We ran r2SCAN shifted to the HSE06 gap on the lithium magnesium aluminum fluoride LiMgAlF₆ (space group No. 150) and found that its direct-transition absorption onset at α = 1 × 10⁴ cm⁻¹ is 10.47 eV, its calculated optical absorption onset relative to Eg is 0.09 eV, its direct-transition absorption onset at α = 10 × 10⁴ cm⁻¹ is 10.92 eV, its direct absorption coefficient at 589 nm is 0.00 per μm and its photovoltaic efficiency limit of a 0.5 μm film from direct optical transitions is 0.0 %.
When C₂₄H₃₂CuN₄O₆ (space group No. 2) is calculated with r2SCAN+rVV10 shifted to the HSE06 gap, the direct-transition absorption onset at α = 1 × 10⁴ cm⁻¹ is 4.32 eV, the calculated optical absorption onset relative to Eg is 0.41 eV, the direct-transition absorption onset at α = 10 × 10⁴ cm⁻¹ is 5.40 eV, the direct absorption coefficient at 589 nm is 0.00 per μm and the photovoltaic efficiency limit of a 0.5 μm film from direct optical transitions is 0.0 %.